α-phase Al$_{2}$O$_{3}$(0001) surface after hydroxylation, with an areal density of bridging OH of 15.3 nm⁻², reaction O-H* + Sb(NMe2)3 → O-Sb(NMe2)2* + HNMe2 (first ligand exchange), 1.37 nm² supercell
functional: r2SCAN+rVV10
Bader charge on the reacting H atom in the transition state: 0.56 e
Bader charge on the reacting Sb atom in the transition state: 1.71 e
Bader charge on the reacting N atom in the transition state: -1.20 e